[r2SCAN-D4/SMD//B3LYP-D4] reaction of HF with the germanium silicate model compound GeF3-OSi(OH)3 to break the Ge–O bond under aqueous conditions, associative pathway, 3 additional explicit waters, etchant concentration 1 mol/L (remark: this method missed its lab check): relative Gibbs energy of the pre-reactive complex (25 °C, separated reactants as zero) = 12.7 kJ/mol, relative free energy ΔG of the adduct IM1 at 25 °C (separated reactants taken as zero) = -17.3 kJ/mol, G_rel of the second TS (H transfer and Ge–F bond formation, 25 °C, zero at the isolated reactants) = -13.5 kJ/mol, Gibbs free energy of the second intermediate (adduct) relative to the separated reactants at 25 °C = -57.2 kJ/mol, ΔG(INT3, adduct) vs. separated reactants at 25 °C = -65.8 kJ/mol, G(TS4) − G(separated reactants) for Ge–O cleavage with H transfer at 25 °C = -21.7 kJ/mol
[ωB97M-V/C-PCM//B3LYP-D4] acidic Si–O hydrolysis (cluster: SiH(GeH3)2-OH, model for: SiGe, etchant: aq. H3O⁺), associative pathway, 3 additional explicit waters, etchant concentration 1 mol/L (remark: this method missed its lab check; probably too high, as the hydronium must stay beside the bond): relative Gibbs energy of the pre-reactive complex (25 °C, separated reactants as zero) = 38.4 kJ/mol, free energy of TS1 (Si–O formation with H transfer) relative to the isolated reactants at 25 °C = 52.6 kJ/mol, Gibbs free energy change for forming the intermediate adduct from the separated reactants at 25 °C = 49.5 kJ/mol, ΔG(TS2, Si–O cleavage + H transfer) vs. separated reactants at 25 °C = 52.4 kJ/mol
[PBE0-D3(BJ)/SMD//B3LYP-D4] aqueous cleavage of the B-O bond of B(OH)2-OPO(OH)2 (a cluster model of borophosphosilicate glass) by water (helped by H3PO4), associative pathway, 3 additional explicit waters, etchant concentration 1 mol/L (remark: this method missed its lab check): relative Gibbs energy of the pre-reactive complex (25 °C, separated reactants as zero) = -19.5 kJ/mol
[ωB97M-V/SMD//B3LYP-D4] the aqueous cleavage of the Si-O bond of Si(OSiH3)3-OH (a cluster model of SiO2) by water (helped by H2SO4), 3 further explicit waters, etchant at 1 mol/L, its parts already together, associative path (remark: this method missed its lab check): relative Gibbs energy of the pre-reactive complex (25 °C, separated reactants as zero) = 22.3 kJ/mol, free energy of TS1 (Si–O formation with H transfer) relative to the isolated reactants at 25 °C = 71.6 kJ/mol, Gibbs free energy change for forming the intermediate adduct from the separated reactants at 25 °C = 67.0 kJ/mol, ΔG(TS2, Si–O cleavage + H transfer) vs. separated reactants at 25 °C = 72.7 kJ/mol, ΔG of the product complex vs. separated reactants (25 °C) = 22.3 kJ/mol
[DLPNO-CCSD(T)/CBS//B3LYP-D4 plus ωB97M-V/SMD solvation] Zr–N bond cleavage in ZrF3-NH2 (a cluster model of the oxidized zirconium nitride surface) by F⁻ in aqueous solution, with 3 extra explicit water molecules and 1 M etchant, route where the new group first attaches to the metal (remark: this method missed its lab check; includes the metal's uptake of water; the metal may hold too few waters): relative Gibbs energy of the pre-reactive complex (25 °C, separated reactants as zero) = -130.5 kJ/mol, ΔG_TS1 relative to the sum of the isolated reactants (Zr–F bond making, T = 25 °C) = -103.7 kJ/mol, intermediate free energy referenced to the free reactants (bond not yet broken, entering group other than water bonded to the metal, 25 °C) = -177.4 kJ/mol, ΔG‡(TS2) with respect to the separated reactants for Zr–N bond scission at 25 °C = -126.2 kJ/mol, ΔG of the product complex vs. separated reactants (25 °C) = -163.3 kJ/mol
[PBE0-D3(BJ)/SMD//B3LYP-D4] Si-N cleavage by aqueous HF/HCl in a Si(CH2SiH3)(OH)2-NHSiH3 cluster representing SiCN, 3 more waters included explicitly, 1 mol dm⁻³ etchant with its components already associated, proceeds associatively (remark: this method missed its lab check): relative Gibbs energy of the pre-reactive complex (25 °C, separated reactants as zero) = -2.6 kJ/mol, ΔG_TS1 relative to the sum of the isolated reactants (Si–F bond making, T = 25 °C) = 29.4 kJ/mol, Gibbs free energy change for forming the intermediate adduct from the separated reactants at 25 °C = -9.6 kJ/mol, ΔG‡(TS2) with respect to the separated reactants for Si–N bond scission at 25 °C = -5.0 kJ/mol, ΔG of the product complex vs. separated reactants (25 °C) = -74.8 kJ/mol
[PBE0-D3(BJ)/SMD//B3LYP-D4] oxidation of the Si-H bond of SiH3-H by H2O2 in aqueous NH3, nonconcerted oxidation, 3 additional explicit H₂O, 1 M preformed etchant complex (remark: this method missed its lab check): relative Gibbs energy of the pre-reactive complex (25 °C, separated reactants as zero) = 24.1 kJ/mol, ΔG_TS1 relative to the sum of the isolated reactants (Si–O bond making, T = 25 °C) = 58.2 kJ/mol, Gibbs free energy change for forming the intermediate adduct from the separated reactants at 25 °C = 54.2 kJ/mol, Gibbs free energy of TS2 (H–O formation, Si–H and O–O cleavage, H transfer) relative to the separated reactants at 25 °C = 96.1 kJ/mol, ΔG of the product complex vs. separated reactants (25 °C) = -394.7 kJ/mol
[PBE0-D3(BJ)/SMD//B3LYP-D4] the aqueous cleavage of the Si-Si bond of Si(SiH3)(OH)2-SiH3 (a cluster model of silicon) by F⁻, 2 further explicit waters, etchant at 1 mol/L, associative path (remark: this method missed its lab check): relative Gibbs energy of the pre-reactive complex (25 °C, separated reactants as zero) = -2.1 kJ/mol, ΔG_TS1 relative to the sum of the isolated reactants (Si–F bond making, T = 25 °C) = 36.2 kJ/mol, relative free energy ΔG of the adduct IM1 at 25 °C (separated reactants taken as zero) = 20.1 kJ/mol, ΔG_TS2 (Si-Si breaking, T = 25 °C, relative to the free reactants) = 32.4 kJ/mol, G_rel of intermediate 2 after bond scission and attachment of a new group to the center (25 °C, reference: separated reactants) = 12.3 kJ/mol, Gibbs free energy of TS3 (H transfer) relative to the separated reactants at 25 °C = 11.1 kJ/mol
[r2SCAN-D4/SMD//B3LYP-D4] aqueous oxidation of the Si-Ge bond of SiH2-Ge on an edge of a ten-atom cage cut from silicon and capped with H, as on a (100) face, with Si elsewhere (a cluster model of SiGe) by H2O2, microsolvated by 3 additional H2O, c(etchant) = 1 mol/L, oxidation in multiple steps (remark: this method missed its lab check): relative Gibbs energy of the pre-reactive complex (25 °C, separated reactants as zero) = 27.5 kJ/mol, Gibbs free energy change for forming the intermediate adduct from the separated reactants at 25 °C = 83.8 kJ/mol, Gibbs energy of the second transition state relative to the separated reactants, Ge-O forms, Si-Ge breaks, O-O breaks and 2 H transfers, 25 °C = 84.0 kJ/mol, ΔG of the product complex vs. separated reactants (25 °C) = -368.6 kJ/mol
[r2SCAN-D4/SMD//B3LYP-D4] Si–O bond cleavage in Si(OSiH3)F2-OSiH3 (a cluster model of SiO2) by F⁻ in aqueous solution, associative pathway, 2 additional explicit waters, etchant concentration 1 mol/L (remark: this method missed its lab check): relative Gibbs energy of the pre-reactive complex (25 °C, separated reactants as zero) = 31.0 kJ/mol, relative free energy ΔG of the adduct IM1 at 25 °C (separated reactants taken as zero) = -28.1 kJ/mol, Gibbs energy at 25 °C of the second transition state, where the silicon–oxygen bond forms, referenced to infinitely separated reactants = -1.0 kJ/mol, Gibbs free energy of the second intermediate (adduct) relative to the separated reactants at 25 °C = -4.2 kJ/mol, ΔG‡ of TS3 (step with 2 H transfers) with respect to the separated reactants at 25 °C = 23.8 kJ/mol, ΔG(INT3, adduct) vs. separated reactants at 25 °C = 20.1 kJ/mol
[r2SCAN-D4/SMD//B3LYP-D4] aqueous cleavage of the Si-H bond of Si(OH)-H on an edge of a ten-atom cage cut from silicon and capped with H, as on a (100) face (a cluster model of silicon) by F⁻ with NH4⁺, 3 more waters included explicitly, 1 mol dm⁻³ etchant with its components already associated, proceeds associatively (remark: this method missed its lab check): relative Gibbs energy of the pre-reactive complex (25 °C, separated reactants as zero) = 11.6 kJ/mol, Gibbs free energy change for forming the intermediate adduct from the separated reactants at 25 °C = 32.5 kJ/mol, Gibbs free energy of TS2 (Si–H bond cleavage with H transfer) relative to the separated reactants at 25 °C = 57.4 kJ/mol, ΔG of the product complex vs. separated reactants (25 °C) = -53.7 kJ/mol
[PBE0-D3(BJ)/SMD//B3LYP-D4] aqueous cleavage of the Si-C bond of SiH-CH2 at a corner of the cage Si4(CH2)6, whose other corners bear H (a cluster model of SiC) by HF, 3 more waters included explicitly, 1 mol dm⁻³ etchant, proceeds directly with no adduct (remark: this method missed its lab check): relative Gibbs energy of the pre-reactive complex (25 °C, separated reactants as zero) = 25.2 kJ/mol, Gibbs free energy of TS1 relative to the separated reactants (2 H transfers) at 25 °C = 176.9 kJ/mol, free energy of the intermediate before bond cleavage with respect to the isolated reactants at 25 °C = 176.6 kJ/mol, Gibbs energy of the second transition state relative to the separated reactants (Si-F forms and Si-C breaks, 25 °C) = 194.1 kJ/mol, ΔG of the product complex vs. separated reactants (25 °C) = -54.7 kJ/mol
[LC-ωPBE-D3(BJ)/SMD//B3LYP-D4] OH⁻-mediated Zr–O bond scission in the ZrO2 model cluster Zr(OH)3-OZr(OH)3 in water, with 3 extra water molecules treated explicitly, 1 mol L⁻¹ etchant, via hydrolysis (remark: this method missed its lab check; includes the metal's uptake of water; the metal may hold too few waters; forms with a further bridge, which can be much lower, were left out): relative Gibbs energy of the pre-reactive complex (25 °C, separated reactants as zero) = -109.7 kJ/mol, relative Gibbs free energy of the Zr–O cleavage TS at 25 °C (separated reactants = 0) = -62.0 kJ/mol
[r2SCAN-D4/SMD//B3LYP-D4] aqueous oxidation of the Ge-Ge bond of Ge(OH)2-Ge on an edge of a ten-atom cage cut from germanium and capped with H, as on a (100) face (a cluster model of germanium) by peracetic acid, microsolvated by 3 additional H2O, c(etchant) = 1 mol/L, oxidation in multiple steps (remark: this method missed its lab check): relative Gibbs energy of the pre-reactive complex (25 °C, separated reactants as zero) = 13.0 kJ/mol, ΔG(separated reactants → TS1) for Ge-O formation with 2 H transfers at 25 °C = 59.0 kJ/mol, relative free energy ΔG of the adduct IM1 at 25 °C (separated reactants taken as zero) = 54.2 kJ/mol, Gibbs free energy of the second transition state (H transfer) relative to the separated reactants at 25 °C = 55.6 kJ/mol, Gibbs free energy of the second intermediate (adduct) relative to the separated reactants at 25 °C = 26.8 kJ/mol, Gibbs energy of the third transition state relative to the separated reactants (2 Ge-O bonds form, Ge-Ge breaks and O-O breaks, 25 °C) = 44.7 kJ/mol
[PBE0-D3(BJ)/SMD//B3LYP-D4] Hf–N bond scission by H3PO4(aq) in the HfF3-NH2 cluster model of an oxidized Hf nitride surface, with 3 extra explicit water molecules and 1 M etchant, route where the new group first attaches to the metal (remark: this method missed its lab check; includes the metal's uptake of water; the metal may hold too few waters): relative Gibbs energy of the pre-reactive complex (25 °C, separated reactants as zero) = -143.0 kJ/mol, ΔG_TS1 relative to the sum of the isolated reactants (Hf–O bond making, T = 25 °C) = -112.1 kJ/mol, intermediate free energy referenced to the free reactants (bond not yet broken, entering group other than water bonded to the metal, 25 °C) = -180.9 kJ/mol, ΔG‡(TS2) with respect to the separated reactants for Hf–N bond scission at 25 °C = -125.4 kJ/mol, ΔG of the product complex vs. separated reactants (25 °C) = -199.8 kJ/mol
[r2SCAN-D4/SMD//B3LYP-D4] aqueous-phase scission of the aluminum–oxygen bond in AlF2(H2O)-OAl(OH)2(H2O) (a molecular model for Al2O3) by HCl, 3 additional explicit water molecules, 1 M preassociated etchant, incoming ligand binds to the metal first (remark: this method missed its lab check; includes the metal's uptake of water; the metal may hold too few waters; forms with a further bridge, which can be much lower, were left out): relative Gibbs energy of the pre-reactive complex (25 °C, separated reactants as zero) = -55.0 kJ/mol, ΔG_TS1 relative to the sum of the isolated reactants (Al–Cl bond making, T = 25 °C) = -25.2 kJ/mol, intermediate free energy referenced to the free reactants (bond not yet broken, entering group other than water bonded to the metal, 25 °C) = -39.2 kJ/mol, ΔG of the product complex vs. separated reactants (25 °C) = -26.7 kJ/mol